First-principles data

1. Rh₃ScLa₂Sb₄ (P4̄m2): r²SCAN DOS(E_F) (with SOC) 0.45 per eV per atom
2. In₂Au₂Y₃ (Cmmm): r²SCAN DOS(E_F) (with SOC) 0.56 per eV per atom
3. CoTaB₃ (Cmcm): r²SCAN DOS(E_F) (with SOC) 0.24 per eV per atom, E_coh with spin-orbit coupling 6.69 eV atom⁻¹
4. Cu2AuGa (Pmmn): r²SCAN DOS(E_F) (with SOC) 0.30 per eV per atom